Within PET-OMat-S (machine-learned potential), Sr2CaMoO6 (Fm-3m) (pressure: 4.5 GPa) is found to have a lowest zone-centre optic mode frequency (negative when imaginary) of -182.4 cm^-1.

stage-1 LiC6 ((0001)-plane biaxial strain: +3%) was studied in GFN1-xTB (tight binding), where its lowest zone-centre optic mode frequency (negative when imaginary) equals 191.4 cm^-1.